First-principles data

- Cu$_{0.5}$Ag$_{0.5}$AlTe$_{2}$ (space group I$\bar{4}$2d, #122), chemically disordered alloy: HSE06 hybrid DFT calculated bandgap 2.1 eV
- (10$\bar{1}$0) ScSrSi$_{4}$N$_{7}$ surface (space group P6$_{3}$mc, #186), N termination above SrSi (out of SrScSi), 2 N, Sc (out of SrScSi), 2 Si, 2 N and Si$_{2}$N$_{3}$: r2SCAN meta-GGA specific surface energy 2.4 J/m²
- Ba2B4Se13 (space group P21/c), Cl on Se's site, site 4e at 0.46 0.23 0.94: r2SCAN with HSE06 band edges emission FWHM at room temperature for electron capture in charge state 0 0.50 eV
- (10$\bar{1}$0) α-quartz SiO$_{2}$ surface (space group P3$_{2}$21, #154), Si termination above O, from the bulk band edges: r2SCAN meta-GGA E$_{vac}$ − E$_{CBM}$ 3.5 eV [measured: SiO2 (amorphous): electron affinity 0.9 eV (298 K)]
- (10$\bar{3}$) MnAl$_{2}$(PO$_{4}$)$_{2}$(OH)$_{2}$·8H$_{2}$O surface (space group P$\bar{1}$, #2), 2 O termination above O$_{2}$H$_{6}$: r2SCAN+U specific surface energy 0.4 J/m²
- ZnCd$_{3}$O$_{4}$ (space group Pmn2$_{1}$, #31), O monovacancy, Wyck. 4b, frac. coords. 0.23 0.68 0.6: DD-RSH-CAM (remark: further charges may be stable) trap level E$_{t}$ − E$_{v}$ (2+/0) 1.77 eV, trap depth E$_{c}$ − E$_{t}$ (2+/0) 0.14 eV
- zinc-blende GaP (space group F$\bar{4}$3m, #216), defect pair of a Zn-on-Ga substitution and an O-on-P substitution: r2SCAN meta-GGA metastable trap level E$_{t}$ − E$_{v}$ (0/-) 1.67 eV, metastable trap level E$_{t}$ − E$_{v}$ (-/2-) 1.63 eV
- (100) RhInO$_{3}$ perovskite surface, 2 O termination above InO, from the bulk band edges: r2SCAN meta-GGA E$_{vac}$ − E$_{VBM}$ 5.0 eV
- WLu$_{2}$O$_{6}$ (space group P2$_{1}$2$_{1}$2$_{1}$, #19), interstitial H atom: r2SCAN with HSE06 band edges number of unpaired electrons in the +1 charge state 0.00, number of unpaired electrons in the 0 charge state 1, number of unpaired electrons in the -1 charge state 0.00
- CuAlTe2 (space group Pm), (001) surface, ending in Te over CuAl, from the bulk band edges: r2SCAN+rVV10 E$_{vac}$ − E$_{CBM}$ 3.5 eV
- TiCa$_{4}$N$_{4}$ (space group P$\bar{1}$, #2), Sm-on-Ca substitution, Wyckoff site 2i, x = 0.27, y = 0.52, z = 0.93: r2SCAN with HSE06 band edges emission linewidth at room temperature for hole capture by the 0 charge state 0.46 eV
- Sc4GeTe3 (space group I4/mmm), (101) surface, ending in Te over Sc: r2SCAN meta-GGA work function 3.4 eV
- Hf$_{3}$Ba$_{2}$O$_{8}$ (space group C2/m, #12), F-on-O substitution, 8j site at (0.09, 0.22, 0.89): r2SCAN with HSE06 band edges (remark: further charges may be stable) number of unpaired electrons in the +1 charge state 0.00, number of unpaired electrons in the 0 charge state 1
- (010) Ni$_{6}$Ba$_{8}$N$_{7}$ surface (space group C2/c, #15), 2 Ba termination above 2 N: r2SCAN meta-GGA specific surface energy 0.7 J/m²
- (111) BaSF surface (space group C2/m, #12), SF termination above 2 Ba: r2SCAN meta-GGA vertical relaxation of surface fluorine (negative towards the centre of the slab) -0.09 Å, vertical relaxation of surface sulfur (negative towards the centre of the slab) 0.01 Å
- (001) Cu$_{5}$CsSe$_{3}$ surface (space group Pmma, #51), Cs termination above 2 Se, from the bulk band edges: HSE06 hybrid DFT (remark: The ionisation energy lies outside the usual range, so it may be wrong) E$_{vac}$ − E$_{CBM}$ 0.9 eV